RPBE ΔSCF on r²SCAN+rVV10 geometries gives a surface Ir atom (bonded to 9 Ir, and to Zn of the adsorbate; level with the adsorbate-free surface's top heavy atom; one of 3 alike) beside reacted ZnMe2 (split into CH3Zn (on Ir) and CH3 (on Ir)) on adsorbate-free Ir(111) (coverage 0.98 per nm²) (remark: its lab check passed, but had no case like this; other products may be lower) an Ir 4f7/2 binding energy (referenced to the Fermi level, calibrated to one measured line) of 60.30 eV and a ΔE_B(Ir 4f7/2) relative to the substrate line of -0.51 eV.